Calculated properties

LAK on r²SCAN geometries run on amorphous multicomponent oxide with In, Ga and Zn cations in a mole ratio of 2:1:1, In atom (bonded to 6 O; 2.63 Å from the defect) at interstitial H (charge -1; as a hydroxyl; nearest metals In at 2.4 Å, In at 2.6 Å, Zn at 2.6 Å, In at 2.6 Å and In at 3.3 Å) (remark: such values missed their lab check, which had only other elements; a learned potential made the glass; it may ionize in a larger cell; metals trap two of the electrons, and in HSE06 such forms are almost never as stable as charge +1) finished: quadrupole coupling C_Q of ¹¹⁵In = 209 MHz
r²SCAN+rVV10//rev-vdW-DF2 run on splitting of Al(CH3)2F* into Al(CH3)F* + CH3* on the mixed aluminum/rhodium-terminated RhAl(110) surface (remark: this method puts whole depositions too far uphill) finished: reaction energy (each species adsorbed separately) = -0.15 eV
r²SCAN-D4//PBE0-D3(BJ) run on gas-phase reaction InH2(SiH3) → InH(SiH3) + H (remark: not checked against measurements) finished: bond dissociation enthalpy at 298 K = 282.6 kJ/mol
r2SCAN run on a-InGaZnO4 (low density, 4.75 g/cc), O atom (bonded to 2 In and 1 Ga; 3.03 Å from the defect) at interstitial H (charge -1; as H on metal; nearest metals In at 1.9 Å, In at 1.9 Å, Ga at 3.2 Å, Ga at 3.2 Å and Zn at 3.3 Å) (remark: such values missed their lab check; a learned potential made the glass; usually not the lowest form at this charge; includes a lasting rearrangement of the glass) finished: quadrupole coupling C_Q of ¹⁷O = 4.37 MHz, field-gradient asymmetry η = 0.68
r²SCAN with HSE06 band edges run on hafnium oxide (Pca2_1, No. 29), point defect In(Hf) (remark: a further charge may be stable; this method missed its lab check) finished: highest stable charge = 1 e, lowest stable charge = -1 e
r²SCAN ΔSCF on r²SCAN+rVV10 geometries run on Mo(110)-(2×1) with 0.5 ML of O in threefold hollow sites, C atom (in C2H5; bonded to 3 H and C) of reacted AlEt3 (split into C4H10Al (on O) and C2H5 (on Mo)), surface coverage 0.89 nm⁻² (remark: not checked against measurements; other products may be lower) finished: core-level C 1s binding-energy shift (relative to C bonded to 3 H and C in gaseous AlEt3, after adding the adsorbate-free surface's work function) = -1.07 eV, initial-state part of the C 1s shift (relative to C bonded to 3 H and C in gaseous AlEt3, after adding the adsorbate-free surface's work function) = 1.23 eV, final-state (screening) part of the C 1s shift (relative to C bonded to 3 H and C in gaseous AlEt3, after adding the adsorbate-free surface's work function) = -2.30 eV
r²SCAN+rVV10 run on bare Ru(0001), (cyclopentadienyl)tris(dimethylamido)hafnium adsorbed on a full inhibitor layer of methanesulfonic acid (bound by MeSO3H → CH3SO3* + ½ H2; 5.7 per nm²), 1.57 nm² cell finished: shortest distance from the molecule's H to an inhibitor's O = 2.36 Å, height of the precursor's Hf above the undisturbed layer's top heavy atom = 3.8 Å, net Bader charge of the adsorbed molecule = 0.01 e
LAK on r²SCAN geometries run on amorphous In-Ga-Zn oxide (In:Ga:Zn = 3:1:2), O atom (bonded to 1 Ga and 2 Zn at 1.80 to 1.89 Å), defect-free, quenched sample 6 (remark: such values missed their lab check; a learned potential made the glass) finished: quadrupole coupling C_Q of ¹⁷O = 4.38 MHz
HSE06 ΔSCF on r²SCAN+rVV10 geometries run on bare GaAs(110), O atom (bonded to Mo, and to Ga of the surface; one of 2 alike) of intact adsorbed MoO2Cl2, coverage 0.74 per nm² (remark: not checked against measurements; less sure, as electrons probably drifted into a level that the hole pulls down) finished: core-level O 1s binding-energy shift (relative to O bonded to Mo in gaseous MoO2Cl2) = -2.32 eV
r²SCAN+rVV10 run on freestanding (10-10)-oriented film of wurtzite ZnO (P63mc, 6 cation layers thick), pristine surfaces, ε_biaxial = +2% (remark: not checked against measurements) finished: in-plane stress along the cell's 3.29 Å edge (of the equally strained bulk crystal, positive if tensile) = 3.39 GPa, in-plane stress perpendicular to the cell's 3.29 Å edge (of the equally strained bulk crystal, positive if tensile) = 4.12 GPa, in-plane shear stress magnitude along the cell's 3.29 Å edge (of the equally strained bulk crystal) = 0.01 GPa, surface stress along the cell's 3.29 Å edge (positive if tensile) = -1.30 N/m, surface stress perpendicular to the cell's 3.29 Å edge (positive if tensile) = -1.18 N/m, magnitude of the shear surface stress along the cell's 3.29 Å edge = 0.00 N/m
r2SCAN run on Ni at the Σ5 (310)[001] symmetric tilt grain boundary in fcc Rh, solute concentration per unit boundary area: 1.09 nm⁻² (remark: this method missed its lab check) finished: segregation energy from its most stable site in bulk Rh (negative if bound) (most stable site) = -0.16 eV
PBEsol run on perovskite-phase SrTiO3 with Hf occupying 1 of the Ti sites in 4 formula units, (111) layer biaxially strained by -2%, P1 space group (remark: not checked against measurements; for one orientation of the dopants) finished: strain energy relative to the stress-free cell = 48.0 meV per formula unit, mean in-plane stress (positive if tensile) = -6.5 GPa